First-principles data

We ran transition-state theory on r2SCAN+rVV10 on the reaction [C3H8N]* + HfCl4 → Cl* + [C3H8N]HfCl3* at a full inhibitor layer of trimethylamine (bound by NMe3 → C3H8N* + ½ H2; 3.2 per nm²) on clean (0001) surface of ruthenium (1.57 nm² supercell, gas pressure 10 Pa) (remark: not checked against measurements; from a constrained structure, not a true saddle; the top may be a constrained point on the way into the layer; with estimated vibrations) and found that its log10 of the first-order pre-exponential factor for reaction of the adsorbed species in s⁻¹ at 250 °C is 12.4. When the reaction MoCl5 → MoCl4* + Cl* at a full inhibitor layer of p-toluidine (bound by toluidine → C7H8N* + ½ H2; 5.6 per nm²), less one molecule per cell, on clean (100) surface of TiN (in-plane cell area 1.78 nm²) is calculated with rev-vdW-DF2//r2SCAN+rVV10 (remark: not checked against measurements), the reaction energy from the separated reactants to the adsorbed products is 0.50 eV. When the reaction N-H* + MoO2Cl2 → N-MoOCl2(OH)* on Si(100)-(2×1), with one NH2 and one H on each dimer, and every NH2 on the same side of the row (1.18 nm² cell, gas at 10 Pa) is calculated with transition-state theory on HSE06-D3(BJ)//r2SCAN+rVV10 (remark: r2SCAN+rVV10 missed its lab check on sticking probabilities; a spin crossing wasn't calculated; other bonds change too; the product can fall back, so it assumes a further step that takes 1 s; the saddle may be that of another motion), the log10 of net reaction events per site per second at 150 °C, disregarding competing reactions is -4.2, the log10 of net reaction events per site per second at 250 °C, disregarding competing reactions is -3.4, the log10 of net reaction events per site per second at 350 °C, disregarding competing reactions is -2.8 and the log10 of net reaction events per site per second at 450 °C, disregarding competing reactions is -2.4. When the reaction MoCl5 → MoCl4* + Cl* at a full inhibitor layer of butanethiol (bound by BuSH + OH* → C4H9S* + H2O; 5.8 per nm²) on hydroxylated hexagonal La₂O₃(0001) slab with a surface OH concentration of 10.0 nm⁻² (in-plane cell area 1.20 nm²) is calculated with HSE06-D3(BJ)//r2SCAN+rVV10 (remark: not checked against measurements; a structure isn't fully relaxed; a surface atom is drawn up, over an unknown barrier; from a constrained structure, not a true saddle; its electronic state is in doubt; the slab has a lower form; the surface has many forms, and lower ones may exist), the energy barrier with respect to the adsorbed state is 3.57 eV. We ran rev-vdW-DF2//r2SCAN+rVV10 on the reaction Ge-H* + MoOCl4 → Ge-Cl* + MoHOCl3 on OH/H-terminated Si₀.₅Ge₀.₅(100) (Si-OH and Ge-H on every dimer, alternating from side to side along the row) (in-plane cell area 1.22 nm²) (remark: r2SCAN+rVV10 missed its lab check on barriers; one random arrangement of the alloy) and found that its apparent barrier (transition state vs. separated reactants) is -0.57 eV. We ran r2SCAN+rVV10 on triethylaluminium adsorbed on a full inhibitor layer of butanethiol (bound by BuSH → C4H9S* + ½ H2; 6.1 per nm²), less one molecule per cell, on clean (110) surface of tungsten (in-plane cell area 1.48 nm²) (remark: not checked against measurements; the reference layer relaxed to a lower form) and found that its energy change on adsorption of the intact molecule (negative if bound) is -0.60 eV. We ran transition-state theory on rev-vdW-DF2//r2SCAN+rVV10 on the reaction N-H* + Hf(NMe2)4 → N-Hf(NMe2)3* + HNMe2 (Hf(NMe2)4 = tetrakis(dimethylamido)hafnium) on θ-TaN(0001) bearing a full NH overlayer in the N sites of the following layer (0.89 nm² supercell, gas pressure 10 Pa) (remark: this method missed its lab check on sticking probabilities; a structure isn't fully relaxed; crowded by its periodic images; its electronic state is in doubt) and found that its Arrhenius activation energy of the reaction from the adsorbed state at 250 °C is 0.83 eV, its log k (base 10, k in s⁻¹) for the surface reaction from the adsorbed state at 250 °C is 0.5 and its log kb (base 10, backward reaction, s⁻¹) at 250 °C is 7.5. We ran HSE06-D3(BJ)//r2SCAN+rVV10 on the reaction O-H* + Hf(NMe2)4 → O-Hf(NMe2)3* + HNMe2 (Hf(NMe2)4 = tetrakis(dimethylamido)hafnium) at a full inhibitor layer of (dimethylamino)dimethyl(3,3,3-trifluoropropyl)silane (bound by SiMe2(C2H4CF3)(NMe2) + H* → SiC5H10F3* + C2H7N; 1.7 per nm²) on a-HfO₂ with an OH site density of 6.7 sites/nm² (in-plane cell area 1.19 nm²) (remark: not checked against measurements; a surface atom is drawn up, over an unknown barrier; one patch of a glass that a learned potential made) and found that its reaction energy from the separated reactants to the adsorbed products is -0.58 eV and its overall reaction energy, separated reactants to separated products is -0.33 eV. We ran transition-state theory on optB88-vdW//r2SCAN+rVV10 on the reaction [C7H8N]* + Ru(EtCp)2 → EtCp* + [C7H8N]Ru(EtCp) (Ru(EtCp)2 = bis(ethylcyclopentadienyl)ruthenium) at a full inhibitor layer of p-toluidine (bound by toluidine → C7H8N* + ½ H2; 4.0 per nm²) on clean (111) surface of copper (1.48 nm² supercell, gas pressure 10 Pa) (remark: not checked against measurements; a higher saddle may lie on the way; a surface atom is drawn up, over an unknown barrier; an inhibitor lifts off the surface, over an unknown barrier; from a constrained structure, not a true saddle; the products lie above the transition state; with estimated vibrations) and found that its log10 of net reaction events per site per second at 150 °C, disregarding competing reactions is -44.8, its log10 of net reaction events per site per second at 250 °C, disregarding competing reactions is -35.6 and its log10 of net reaction events per site per second at 350 °C, disregarding competing reactions is -29.4. When the reaction O-H* + Cu(hfac)2 → O-Cu(hfac)* + Hhfac (Cu(hfac)2 = bis(hexafluoroacetylacetonato)copper) at a full inhibitor layer of (dimethylamino)trimethylsilane (bound by SiMe3(NMe2) + H* → SiC3H9* + C2H7N; 2.8 per nm²), less one molecule per cell, on a-SiO₂ with an OH site density of 4.1 sites/nm² (1.45 nm² supercell, gas pressure 10 Pa) is calculated with transition-state theory on rev-vdW-DF2//r2SCAN+rVV10 (remark: not checked against measurements; an unconfirmed saddle; one patch of a glass that a learned potential made; the slab has a lower form; with estimated vibrations), the Arrhenius activation energy of the reaction from the adsorbed state at 250 °C is 1.30 eV, the log k (base 10, k in s⁻¹) for the surface reaction from the adsorbed state at 250 °C is -0.3, the log kb (base 10, backward reaction, s⁻¹) at 250 °C is 10.8 and the log10 of the reactive uptake coefficient at 250 °C is -11.8. We ran transition-state theory on rev-vdW-DF2//r2SCAN+rVV10 on the reaction Mo(NtBu)2(NMe2)2 → Mo(NtBu)(NMe2)2* + NtBu* (Mo(NtBu)2(NMe2)2 = bis(tert-butylimido)bis(dimethylamido)molybdenum) on clean (0001) surface of cobalt (1.47 nm² supercell, gas pressure 10 Pa) (remark: this method missed its lab check on sticking probabilities; a higher saddle may lie on the way) and found that its log10 of net reaction events per site per second at 150 °C, disregarding competing reactions is 4.2, its log10 of net reaction events per site per second at 250 °C, disregarding competing reactions is 4.1, its log10 of net reaction events per site per second at 350 °C, disregarding competing reactions is 4.1 and its log10 of net reaction events per site per second at 450 °C, disregarding competing reactions is 3.9. We ran optB88-vdW//r2SCAN+rVV10 on bis(ethylcyclopentadienyl)ruthenium adsorbed on a full inhibitor layer of phenol (bound by phenol → C6H5O* + H*; 1.7 per nm²) on a-Si₃N₄ surface bearing 4.3 NH₂ groups and 4.3 NH groups per nm² (in-plane cell area 1.16 nm²) (remark: not checked against measurements; one patch of a glass that a learned potential made; the slab has a lower form) and found that its energy change on adsorption of the intact molecule (negative if bound) is -1.32 eV. We ran optB88-vdW//r2SCAN+rVV10 on an inhibitor layer of (3-aminopropyl)triethoxysilane (bound by APTES + H* → SiC7H18NO2* + C2H6O) on a-Al₂O₃ with an OH site density of 7.2 sites/nm² (in-plane cell area 1.11 nm²) (remark: r2SCAN+rVV10 missed its lab check on layers' densities and losses; one more molecule would fit; one patch of a glass that a learned potential made; the slab has a lower form) and found that its areal density at saturation (limit: no sites left, or further molecules bound more than 0.9 eV less strongly than the first) is 0.9 molecules per nm². We ran rev-vdW-DF2//r2SCAN+rVV10 on the reaction [C4H9S]* + MoO2Cl2 → Cl* + [C4H9S]MoO2Cl at a full inhibitor layer of butanethiol (bound by BuSH → C4H9S* + H*; 4.4 per nm²), less one molecule per cell, on NiSi(010) without adsorbates, in the Pnma convention that takes b as the shortest axis (in-plane cell area 1.13 nm²) (remark: not checked against measurements; other bonds change too; the reference layer relaxed to a lower form; the slab has a lower form) and found that its reaction energy from the separated reactants to the adsorbed products is -0.42 eV and its overall reaction energy, separated reactants to separated products is 0.29 eV. When the reaction MoO2Cl2 → MoO2Cl* + Cl* at a full inhibitor layer of (dimethylamino)dimethyl(3,3,3-trifluoropropyl)silane (bound by SiMe2(C2H4CF3)(NMe2) → SiC7H15NF3* + ½ H2; 2.0 per nm²), less one molecule per cell, on clean (110) surface of molybdenum (1.54 nm² supercell, gas pressure 10 Pa) is calculated with transition-state theory on rev-vdW-DF2//r2SCAN+rVV10 (remark: not checked against measurements; with estimated vibrations), the lg(rf / s⁻¹) per site, reverse reaction excluded, T = 400 °C is 4.2. We ran transition-state theory on HSE06-D3(BJ)//r2SCAN+rVV10 on H2 adsorbed on hydroxylated monoclinic ZrO2(-111), with 4.5 bridging OH per nm², carrying the product of O-H* + Ru(PhEt)(Et-chd) → O-Ru(PhEt)(Et-chd·H)* (1.33 nm² supercell, gas pressure 10 Pa) (remark: not checked against measurements) and found that its log10 θeq of the intact molecule at 250 °C, neglecting reactions is -7.3.